First-principles data

gaseous HfI(NMe2), name: (dimethylamido)iodohafnium by r2SCAN-D4//ωB97X-D3(BJ) (remark: not checked against measurements; probably a little low, as the bonds to iodine come out too short) → vertical electron affinity 0.61 eV, anion vertical detachment energy 0.89 eV